Simulation summary

When the reaction [C7H17NO2Si]H* + MoO2Cl2 → [C7H17NO2Si]MoO2Cl* + HCl at a full inhibitor layer of (3-aminopropyl)triethoxysilane (bound by APTES + H* → SiC7H18NO2* + C2H6O; 1.4 per nm²), less one molecule per cell, on a-SiO2 with an OH site density of 4.1 sites/nm² (1.45 nm² of surface per supercell) is calculated with optB88-vdW//r2SCAN+rVV10 (remark: not checked against measurements; one patch of a glass that a learned potential made; the slab has a lower form), the transition-state energy referenced to the reactants at infinite separation is 0.04 eV, the activation energy from the adsorbed state is 1.26 eV, the final-state energy with products adsorbed, relative to reactants at infinite separation is -0.11 eV and the reaction energy between isolated reactants and isolated products is 0.24 eV.